Ruddlesden-Popper Sr2MoO4 (+4.5% shear strain between [001] and [100]) was studied in PBEsol, where its DOS within ~0.2 eV of EF equals 0.355 states/eV per atom, its elastic strain energy equals 5.318 meV per atom and its τ equals 2.730 GPa.

Within SCAN, WVS2Se2 in P3m1 (+1% biaxial strain in the (0001) plane) is found to have a DOS within ~0.2 eV of EF of 0.125 states/eV per atom, a spin polarisation in the vicinity of the Fermi level of -57.39 % and a maximum atom-resolved spin moment of 1.013 μ_B.